triclinic Ta<sub>2</sub>Sr<sub>4</sub>PN<sub>5</sub> (P1, no. 1), middle dopant pair
functional: HSE
calculated largest energy gap near the Fermi level: 2.438 eV
calculated energy gap between occupied and unoccupied states: 2.438 eV
E(pair) − E(isolated defects): -0.597 eV

TiTa2W2Mo4 (C2/m), (001) surface, 13.4 Å film
functional: HSE
calculated band gap: 0.0 eV